Computed values

formula	space group	method	remark	result
cesium zinc tin sulfide (Cs2ZnSnS4)	Fddd	hybrid DFT (HSE06)	-	computed E_g^dir 3.65 eV; computed energy gap including spin-orbit interaction 3.61 eV
intermetallic Mo5Os4Ir15(001) slab	C2/m	RPBE	on (001), nearest to Ir and Os	activation barrier E_a for dissociating gaseous N2 on the surface, calculated with the RPBE functional 2.16 eV; RPBE activation energy for N2* dissociation 2.53 eV; RPBE transition-state energy for N2 dissociation 2.16 eV